When Cu2TiMg [P4/mmm] is calculated with PET-OMat-S (machine-learned potential), the bulk modulus is 87 GPa.

We ran Stillinger-Weber (force field) on Zn8S6SeTe [R3m] and found that its bulk modulus is 100 GPa.

We ran PET-MAD-S 1.6 (machine-learned potential) on Nb5Al3 [Cmmm] and found that its bulk modulus is 140 GPa.

When Al5RuTi2 [Cmmm] is calculated with DFT-PBEsol, the bulk modulus is 136 GPa.

When MoNbTa4C3 [P3m1] is calculated with MACE-MPA-0 (machine-learned potential), the bulk modulus is 271 GPa.

We ran DFT-PBEsol on Ba3Mg2Cu2Bi4 [P-3m1] and found that its bulk modulus is 39 GPa.

When InPdCa2 [P4/mmm] is calculated with DFT-HSE06, the bulk modulus is 40 GPa.

We ran DFT-PBEsol on Al2SrP2 [P6_3/mmc] and found that its bulk modulus is 68 GPa.

When Mg5Ni [P4/mmm] is calculated with PET-OMat-S (machine-learned potential), the bulk modulus is 43 GPa.

When Ru3FeSc4 [Im-3m] is calculated with DFT-PBEsol, the bulk modulus is 139 GPa.

We ran SevenNet-l3i5 (machine-learned potential) on Ni2TaMg [P4/mmm] and found that its bulk modulus is 102 GPa.

When InPt2Cd [Pmm2] is calculated with PET-OMat-S (machine-learned potential), the bulk modulus is 136 GPa.

When SnRuCoMn [Pmmm] is calculated with DFT-r2SCAN, the bulk modulus is 162 GPa.

We ran DFT-PBEsol on BiAg2NaBr6 [R3] and found that its bulk modulus is 28 GPa.

When ZrPtIn5 [P4/mmm] is calculated with DFT-PBEsol, the bulk modulus is 92 GPa.

When PdTi5 [P4/mmm] is calculated with PET-OMAD-S (machine-learned potential) (remark: doubtful: it relaxed to a cell whose proportions differ from the given one's by over 8%), the bulk modulus is 113 GPa.

We ran PET-OMat-S (machine-learned potential) on Mn2La2O3Te2 [Immm] and found that its bulk modulus is 66 GPa.

We ran SevenNet-0 (machine-learned potential) on BiCa2K2As [P4mm] and found that its bulk modulus is 19 GPa.

When GaLu3N [Pm-3m] is calculated with SevenNet-0 (machine-learned potential), the bulk modulus is 91 GPa.

We ran PET-OMat-S (machine-learned potential) on SnInAuZr [Pmmm] and found that its bulk modulus is 91 GPa.

We ran MACE-MPA-0 (machine-learned potential) on Ti2SbS [R3m] and found that its bulk modulus is 93 GPa.

When HfBi2MgO6 [R3] is calculated with SevenNet-0 (machine-learned potential), the bulk modulus is 85 GPa.

We ran PET-OMat-S (machine-learned potential) on RePt5 [Cmmm] and found that its bulk modulus is 253 GPa.

We ran DFT-PBEsol on La3Y3Mg2InAl3 [Imm2] and found that its bulk modulus is 54 GPa.